DFT results

Task: estimate the r²SCAN result for the neutral argon interstitial (Ar<sub>i</sub>) in trigonal RbGeO<sub>6</sub>I (space group P312) (27-atom cell).
Answer: calculated max. energy gap near E<sub>F</sub> 3.416 eV and calculated energy of the lowest unoccupied state relative to the highest occupied state 3.416 eV

Q: What does PET-OMat-S (machine-learned potential) give for tetragonal Pt<sub>4</sub>Pd<sub>3</sub>Sb (space group I4/mmm)?
A: The Hill-averaged shear modulus G<sub>H</sub> is 31.95 GPa, the VRH-averaged elastic modulus E is 90.62 GPa, the elastic stiffness constant C<sub>11</sub> is 205.8 GPa, the elastic stiffness constant C<sub>12</sub> is 173.9 GPa, the elastic stiffness constant C<sub>13</sub> is 173.8 GPa and the elastic stiffness constant C<sub>33</sub> is 201.8 GPa.